{"compound": "orthorhombic Ir₂LaB₂", "space_group": "Fddd, orthorhombic", "method": "r²SCAN", "bulk modulus B_0 [GPa]": 197}